Simulation summary

| compound | space group | system | theory | remark | E_surf [J/m^2] |
|---|---|---|---|---|---|
| Y3Ge7 (010) | Cmmm, no. 65 | - | r²SCAN | - | 0.8 |
| AgCdSeF (011) | Pmma, no. 51 | - | r²SCAN | perhaps lowered by a distortion | 0.1 |
| AlSiCN (120) | Pmn2_1, no. 31 | - | r²SCAN | - | 2.6 |
| Cd4TeSe3 | R3m | (11-20) surface | r2SCAN+rVV10 | - | 0.4 |
| V5Cr (100) | Cmmm, no. 65 | - | r2SCAN+rVV10 | - | 2.9 |
| CrMnB3 (101) | Cmcm, no. 63 | - | r²SCAN | - | 2.4 |
| MgV2O6 (010) | P-1, no. 2 | - | r²SCAN | - | 0.5 |
| ordered Hf0.8Zr0.2N (01-18) | R3m, no. 160 | - | r²SCAN | - | 1.9 |
| TiV3 (110) | Fm-3m, no. 225 | - | r²SCAN | - | 2.2 |
| Sm2Dy3Ge4 | P21/c | (001) surface | r²SCAN | perhaps lowered by a distortion | 1.2 |
| Ca2V2O7 (100) | P-1, no. 2 | - | r²SCAN | - | 0.5 |
| Y4CN (31-1) | C2/m, no. 12 | - | r²SCAN | - | 1.0 |
| Ba3As2P | P-62m | (11-20) surface | r2SCAN+rVV10 | - | 0.7 |
| double perovskite Sr2ScSbO6 (111) | P2_1/c, no. 14 | - | r²SCAN | - | 1.4 |
| InAsTe3 (010) | P2_1/c, no. 14 | - | r²SCAN | - | 0.1 |
| Zr2PbN | P63/mmc | (0001) surface | r²SCAN | - | 1.2 |
| NaInSi2O6 clinopyroxene (11-1) | - | - | r²SCAN | - | 0.9 |
| Sr2Ga (110) | Pnma, no. 62 | - | r2SCAN+rVV10 | - | 0.7 |
| Mo3Al4Si2 (13-2) | C2, no. 5 | - | r²SCAN | - | 2.1 |
| Sr2Sn (001) | Pnma, no. 62 | - | r²SCAN | - | 0.6 |
| Cu2CdGeTeSe3 (001) | Cm, no. 8 | - | r2SCAN+rVV10 | - | 0.4 |
| Y5HfN5 (001) | C2/m, no. 12 | - | r²SCAN | - | 1.5 |
| Ca6Al2O (11-1) | C2/m, no. 12 | - | r²SCAN | - | 0.7 |
| TbNi2Ir3 (10-11) | P6/mmm, no. 191 | spin polarization neglected | r²SCAN | - | 2.3 |
| C8N2F4 (120) | P2_12_12_1, no. 19 | - | r2SCAN+rVV10 | - | 0.2 |
| Ti5N2 | C2/c | (112) surface | r²SCAN | - | 2.3 |
| Ag2MgGeTe4 (103) | I-4, no. 82 | - | r²SCAN | - | 0.4 |
| La3Al2 (011) | Imm2, no. 44 | - | r²SCAN | - | 0.9 |
| Mn2CoAl2B2 (101) | Cmmm, no. 65 | - | r²SCAN | - | 2.1 |
| Ag2HgGeS4 (100) | Pc, no. 7 | - | r²SCAN | - | 0.3 |
| Fe4CoAl (110) | P4/mmm, no. 123 | - | r²SCAN | - | 2.2 |
| OsSi2 (110) | Cmce, no. 64 | - | r²SCAN | - | 1.7 |